First-principles data

| Formula | Case | Functional | Remark | Result |
|---|---|---|---|---|
| amorphous In-Ga-Zn oxide (In:Ga:Zn = 2:1:2) | O atom (bonded to 1 In, 1 Ga and 2 Zn at 1.91 to 2.24 Å), defect-free, quenched sample 7 | LAK on r²SCAN geometries | such values missed their lab check; a learned potential made the glass | quadrupole coupling C_Q of ¹⁷O 2.14 MHz |
| In-Ga-O in the amorphous phase (In:Ga at. ratio 2:1) | Ga atom (bonded to 5 O at 1.86 to 2.06 Å), undefected host, quenched structure no. 5 | LAK on r²SCAN geometries | such values missed their lab check; a learned potential made the glass | quadrupole coupling C_Q of ⁷¹Ga 12.9 MHz |
| complex of one oxygen vacancy and 2 hydrogen atoms near the a-La2O3/a-SiO2 interface | distance from interface 1 into the amorphous La2O3: 0.5 Å | HSE06 | one site in one model; this method missed its lab check | isotropic La-139 hyperfine coupling of the atom with the most spin (charge state +1) 911.3 MHz |
| near-interface Si dangling bond (back-bonds to 2 Si, 1 O) with its Si replaced by B, SiO2 on Si(001) | z = 1.3 Å into Si, with z = 0 at interface 1 | r2SCAN | one site in one model; not checked against measurements | passivation reaction energy (negative if exothermic) exchanging atoms with α-rhombohedral B and Si (Fermi level at mid-gap of Si) -0.32 eV |
| the reaction MoF6* → MoF5* + F* on Si-terminated Mo3Si(110) precovered with 14.8 H per nm² | 1.35 nm² cell | RPBE//rev-vdW-DF2 | it binds differently on the clean surface | energy of the transition state less that on the clean surface, both relative to the gas -0.49 eV |
| amorphous 2:3:1 indium-gallium-zinc oxide | O atom (bonded to 1 In and 2 Ga; 2.74 Å from the defect) (the higher in coupling of 2 such) at interstitial H (charge -1; as H on metal; nearest metals In at 1.9 Å, In at 2.0 Å, Ga at 3.0 Å, Ga at 3.2 Å and In at 3.4 Å) | r2SCAN | such values missed their lab check; a learned potential made the glass; the structure isn't a minimum in HSE06; usually not the lowest form at this charge | quadrupole coupling C_Q of ¹⁷O 5.49 MHz; field-gradient asymmetry η 0.12 |
| the reaction HCOOH* → COOH* + H* on Ir(100) | - | optB88-vdW//rev-vdW-DF2 | not checked against measurements | reaction energy (each species adsorbed separately) -0.88 eV |
| gas-phase ligand-exchange reaction GeCl(CH3)3 + Al(CH3)3 → Ge(CH3)4 + Al(CH3)2Cl | - | ωB97X-D3(BJ) | - | activation entropy at 298 K and 1 bar (from separated reactants, singlet path) -185.6 J/(mol K); zero-point contribution to the activation enthalpy (from separated reactants, singlet path) 8.7 kJ/mol |
| the reaction WF6* + AlH2* → WF5* + AlH2F* on W(110) | - | harmonic transition-state theory on rev-vdW-DF2 | this method missed its lab check on barriers; the path may rise further; only an estimate, as no saddle converged | log10 of the backward rate constant in s⁻¹ (300 °C, per site at unit coverages) -21.1 |
| hydroxylated monoclinic ZrO2(-111), with 4.5 bridging OH per nm² | surface O atom (bonded to H and Zr, and to Ta of the adsorbate; donating an H bond to O; 0.9 Å above the adsorbate-free surface's top heavy atom) beside reacted Ta(NMe2)5 (turned into C10H31N5Ta (with H from the slab, on O)), coverage 0.75 per nm² | r²SCAN ΔSCF on r²SCAN+rVV10 geometries | its lab check passed, but had no case like this; other products may be lower | core-level O 1s binding energy (from the vacuum level of the adsorbate-free surface, calibrated to one measured line) 535.74 eV; core-level O 1s binding-energy shift (relative to the substrate's own line) 1.08 eV; initial-state part of the O 1s shift (relative to the substrate's own line) 0.28 eV; final-state (screening) part of the O 1s shift (relative to the substrate's own line) 0.80 eV |
| Ga-Zn-O in the amorphous phase (Ga:Zn at. ratio 2:1) | O atom (bonded to 2 Ga and 1 Zn; 3.17 Å from the defect) at an O vacancy (charge 0; the missing O was bonded to 2 Ga and 1 Zn; nearest metals Zn at 1.5 Å, Ga at 1.6 Å, Ga at 1.8 Å, Ga at 3.1 Å and Ga at 3.3 Å) | HSE06 on r²SCAN geometries | such values missed their lab check; a learned potential made the glass | quadrupole coupling C_Q of ¹⁷O 5.45 MHz |
| wurtzite AlN with Fe on 16.7% of the cation sites | stress-free, one quasi-random Al40Fe8N48 cell, uniform polarization reversal through the layered hexagonal structure | r2SCAN | the same calculation in r2SCAN+rVV10 missed its lab check; an electronic state is unsure; real films switch at far lower fields | intrinsic coercive field from the path's steepest slope (forward) 30.2 MV/cm; intrinsic coercive field from the path's steepest slope (backward) 30.0 MV/cm |